First-principles data

- LiBa2B5O10 (P21/m): r2SCAN net spin moment 0.00 μB per atom
- La2AlBN4 (I-4): HSE06 heat of formation -1.01 eV/atom